orthorhombic CoPtB in Fmmm by WC -> net magnetization 0.35 μB per atom
rhombohedral CrF3 in R-3c by LDA -> net magnetization 0.75 μB per atom
trigonal PbVNSb in P3m1 by PBEsol -> net magnetization 0.30 μB per atom
layered perovskite Sr2RuO4 by PW91 -> net magnetization 0.04 μB per atom
cubic Pd3Fe in Pm-3m, using the Ni3Fe cell parameters by PBE -> net magnetization 0.96 μB per atom; vs experiment: unstrained Pd3Fe (Cu3Au type, Pm-3m): saturation moment per atom 1.09 μB (0 K, ordered state)
tetragonal MnFePdNi5 in P4/mmm by PBE -> net magnetization 1.23 μB per atom
orthorhombic Cs2FeGe2O6 in C2221 by PBE+U -> net magnetization 0.36 μB per atom
monoclinic NiPS3 in C2/m by r²SCAN (remark: not the ground state) -> net magnetization 0.40 μB per atom